Calculated properties

Calculations on orthorhombic Mg2CrBi [Cmmm] with r2SCAN+rVV10 yield an enthalpy of formation of -0.1 eV atom⁻¹.
Calculations on Zn3Te2Se [Cc] with r2SCAN+rVV10 yield a calculated VBM–CBM gap of 1.7 eV.
With r2SCAN+rVV10, we obtain for triclinic Si2Sb3 [P-1] a total magnetic moment per atom of 0.0 Bohr magnetons per atom.
With HSE, we obtain for cubic NaRa4B3N6 [Im-3m] a calculated VBM–CBM gap of 2.5 eV.
With r²SCAN, we obtain for monoclinic AuSn2SiAs3 [Pc] a density ρ of 6.71 g/cc, a decomposition energy (negative if stable) of 74 meV per atom, a cohesive energy of the solid of 3.36 eV atom⁻¹ and a DOS at the Fermi level of 0.24 per eV per atom.
Calculations on orthorhombic AgSnTe2 [Pmmn] with r2SCAN+rVV10 yield an elastic shear modulus of 25 GPa and a Young's modulus E of 66 GPa.
With r2SCAN+rVV10, we obtain for Bi2WO5(O2) [Pca21] a V/N of 13 A^3/atom.
Calculations on rhombohedral CaFeIn3O4 [R3m] with r²SCAN yield a V/N of 18 A^3/atom.
Calculations on monoclinic Sb4As2Te3 [C2/m] with r2SCAN+rVV10 yield a total magnetic moment per atom of 0.0 Bohr magnetons per atom.
Calculations on Sr4CuO5 [P2/m] with r²SCAN yield a density ρ of 5.24 g/cc, a decomposition energy (negative if stable) of 74 meV per atom and a cohesive energy of the solid of 5.03 eV atom⁻¹.
With r²SCAN, we obtain for cubic MnRhBe2 [Fm-3m] a total magnetic moment per atom of 0.8 Bohr magnetons per atom.
With the RPA on formation and cohesion (on r2SCAN's orbitals), we obtain for orthorhombic TiTaCr [Imma] (remark: from hcp Ti) a RPA formation energy of 0.04 eV atom⁻¹.
With r2SCAN+rVV10, we obtain for monoclinic Si3PS [C2/m] an elastic shear modulus of 30 GPa and a Young's modulus E of 71 GPa.
With r²SCAN, we obtain for tetragonal Ti4CoIr [I4_1md] a V/N of 15 A^3/atom.
With r2SCAN+rVV10, we obtain for Bi2IrO5 [C2/m] a total magnetic moment per atom of 0.0 Bohr magnetons per atom.
With r²SCAN, we obtain for MgTa2N4 [Cmcm] a total magnetic moment per atom of 0.0 Bohr magnetons per atom.